HSE gives rhombohedral lithium hafnium oxide (Li₈HfO₆) [R3̄] a calculated VBM–CBM gap of 7.1 eV.